{"formula": "amorphous Si3N4 with 4.3×10¹⁴ cm⁻² NH2 and 4.3×10¹⁴ cm⁻² NH", "case": "reaction [C2HN3]H* + RuO4 → [C2HN3]ORuO2(OH)* at a full inhibitor layer of 1,2,4-triazole (bound by triazole + NH2* → C2H2N3* + NH3; 3.4 per nm²), less one molecule per cell,, A = 1.16 nm², P = 10 Pa", "xc": "transition-state theory on HSE06-D3(BJ)//r2SCAN+rVV10", "remark": "not checked against measurements; its edge-sharing tetrahedra may be unusually reactive; one patch of a glass that a learned potential made; the slab has a lower form; with estimated vibrations", "Arrhenius activation energy of the reaction from the adsorbed state (250 °C) [eV]": 1.00, "log10 of the rate constant of the reaction from the adsorbed state in s⁻¹ (250 °C)": 2.2, "log10 of the reverse rate constant in s⁻¹ (250 °C)": -14.5, "log10 of the reaction probability per collision (250 °C)": -8.3}
{"formula": "a-HfO2 with a surface OH coverage of 6.7 per nm²", "case": "reaction Ru(tmm)(CO)3 → Ru(tmm)(CO)2* + CO (Ru(tmm)(CO)3 = tricarbonyl(trimethylenemethane)ruthenium) at a full inhibitor layer of bis(dimethylamino)dimethylsilane (bound by SiMe2(NMe2)2 + H* → SiC4H12N* + C2H7N; 1.7 per nm²), less one molecule per cell,, A = 1.19 nm², P = 10 Pa", "xc": "transition-state theory on optB88-vdW//r2SCAN+rVV10", "remark": "not checked against measurements; a spectator ligand has slipped on or left its metal; one patch of a glass that a learned potential made; with estimated vibrations", "Arrhenius activation energy of the reaction from the adsorbed state (250 °C) [eV]": 1.72, "log10 of the rate constant of the reaction from the adsorbed state in s⁻¹ (250 °C)": -3.4, "log10 of the reverse rate constant in s⁻¹ (250 °C)": 5.4, "log10 of the reaction probability per collision (250 °C)": -10.6}